polar orthorhombic (Pca21) Hf$_{0.5}$Zr$_{0.5}$O$_2$ with Zn on 3.12% of the cation sites and compensating vacancies on 1.56% of the O sites ((001) film at -2% biaxial strain, one quasi-random Zr16Hf15ZnO63 cell, uniform polarization reversal through the tetragonal structure) was studied in PBEsol (remark: the same calculation in r2SCAN+rVV10 missed its lab check; real films switch at far lower fields), where its intrinsic E$_c$ from the steepest slope of the path (forward) equals 11.3 MV/cm and its intrinsic coercive field for backward switching, from the steepest slope of the energy path equals 9.7 MV/cm. Pca2₁ HfO$_2$ with 6.25% La on cation sites and compensating vacancies on 1.56% of O sites, dopants filling adjacent cation planes perpendicular to the b axis in turn (stress-free, Hf30La2O63 cell, uniform polarization reversal through the tetragonal structure) was studied in r²SCAN+rVV10 (remark: this method missed its lab check; the tetragonal structure is distorted; real films switch at far lower fields), where its intrinsic E$_c$ from the steepest slope of the path (forward) equals 29.0 MV/cm and its intrinsic coercive field for backward switching, from the steepest slope of the energy path equals 14.8 MV/cm. HfO$_2$ (polar orthorhombic, No. 29) doped with Ca and Nb on 6.25% and 12.5% of the cation sites respectively (stress-free, one quasi-random Hf26Nb4Ca2O64 cell, uniform polarization reversal with the polar and spacer layers swapping roles) was studied in LDA (remark: the same calculation in r2SCAN+rVV10 missed its lab check; another path to the same state is lower; real films switch at far lower fields), where its intrinsic E$_c$ from the steepest slope of the path (forward) equals 13.6 MV/cm and its intrinsic coercive field for backward switching, from the steepest slope of the energy path equals 15.4 MV/cm. polar orthorhombic (Pca21) ZrO$_2$ with Er on 6.25% of the cation sites and compensating vacancies on 1.56% of the O sites ((001) film at 0% biaxial strain, one quasi-random Zr30Er2O63 cell, uniform polarization reversal with oxygen crossing the cation planes, through Pbcm) was studied in r²SCAN+rVV10 (remark: this method missed its lab check; real films switch at far lower fields), where its intrinsic E$_c$ from the steepest slope of the path (forward) equals 15.5 MV/cm and its intrinsic coercive field for backward switching, from the steepest slope of the energy path equals 14.4 MV/cm. Be-substituted wurtzite ZnO (25% cation-site substitution) ((0001) film at -1% biaxial strain, one quasi-random Zn36Be12O48 cell, uniform polarization reversal through the layered hexagonal structure) was studied in r2SCAN (remark: the same calculation in r2SCAN+rVV10 missed its lab check; real films switch at far lower fields), where its intrinsic E$_c$ from the steepest slope of the path (forward) equals 33.4 MV/cm and its intrinsic coercive field for backward switching, from the steepest slope of the energy path equals 34.7 MV/cm. HfO$_2$ (polar orthorhombic, No. 29) doped with Y and V on 6.25% and 6.25% of the cation sites respectively (stress-free, one quasi-random Hf28Y2V2O64 cell, uniform polarization reversal with oxygen crossing the cation planes, through Pbcm) was studied in LDA (remark: the same calculation in r2SCAN+rVV10 missed its lab check; real films switch at far lower fields), where its intrinsic E$_c$ from the steepest slope of the path (forward) equals 15.7 MV/cm and its intrinsic coercive field for backward switching, from the steepest slope of the energy path equals 14.5 MV/cm. polar orthorhombic (Pca21) Hf$_{0.5}$Zr$_{0.5}$O$_2$ with Lu on 6.25% of the cation sites and compensating vacancies on 1.56% of the O sites ((111) film at 0% biaxial strain, one quasi-random Hf15Zr15Lu2O63 cell, uniform polarization reversal with oxygen crossing the cation planes, through Pbcm) was studied in r²SCAN+rVV10 (remark: this method missed its lab check; real films switch at far lower fields), where its intrinsic E$_c$ from the steepest slope of the path (forward) equals 18.1 MV/cm and its intrinsic coercive field for backward switching, from the steepest slope of the energy path equals 16.5 MV/cm. Within r2SCAN, polar orthorhombic (Pca21) Hf0.5Zr0.5O2 with Sr on 3.12% of the cation sites and compensating vacancies on 1.56% of the O sites ((001) film at +1% biaxial strain, one quasi-random Zr16Hf15SrO63 cell, uniform polarization reversal with the polar and spacer layers swapping roles) (remark: the same calculation in r2SCAN+rVV10 missed its lab check; real films switch at far lower fields) is found to have an intrinsic E$_c$ from the steepest slope of the path (forward) of 18.0 MV/cm and an intrinsic coercive field for backward switching, from the steepest slope of the energy path of 11.7 MV/cm. Within LDA, polar Pca2₁ orthorhombic ZrO$_2$ ((101) film at +2% biaxial strain, uniform polarization reversal through the tetragonal structure) (remark: the same calculation in r2SCAN+rVV10 missed its lab check; real films switch at far lower fields) is found to have an intrinsic E$_c$ from the steepest slope of the path (forward) of 7.8 MV/cm and an intrinsic coercive field for backward switching, from the steepest slope of the energy path of 7.8 MV/cm. Within LDA, polar orthorhombic (Pca21) Hf$_{0.25}$Zr$_{0.75}$O$_2$ with Sc on 12.5% of the cation sites and compensating vacancies on 3.12% of the O sites (stress-free, one quasi-random Zr21Hf7Sc4O62 cell, uniform polarization reversal with oxygen crossing the cation planes, through Pbcm) (remark: the same calculation in r2SCAN+rVV10 missed its lab check; real films switch at far lower fields) is found to have an intrinsic E$_c$ from the steepest slope of the path (forward) of 18.6 MV/cm and an intrinsic coercive field for backward switching, from the steepest slope of the energy path of 18.8 MV/cm. Within LDA, HfO$_2$ (polar orthorhombic, No. 29) doped with Y and Ta on 6.25% and 6.25% of the cation sites respectively ((001) film at -2% biaxial strain, one quasi-random Hf28Y2Ta2O64 cell, uniform polarization reversal through the tetragonal structure) (remark: the same calculation in r2SCAN+rVV10 missed its lab check; real films switch at far lower fields) is found to have an intrinsic E$_c$ from the steepest slope of the path (forward) of 16.1 MV/cm and an intrinsic coercive field for backward switching, from the steepest slope of the energy path of 17.0 MV/cm. Within PBEsol, wurtzite AlN with Zn on 16.7% of the cation sites and Hf on 16.7% of the cation sites ((0001) film at +2% biaxial strain, one quasi-random Al32Zn8Hf8N48 cell, uniform polarization reversal through the layered hexagonal structure) (remark: the same calculation in r2SCAN+rVV10 missed its lab check; real films switch at far lower fields) is found to have an intrinsic E$_c$ from the steepest slope of the path (forward) of 17.3 MV/cm and an intrinsic coercive field for backward switching, from the steepest slope of the energy path of 17.0 MV/cm.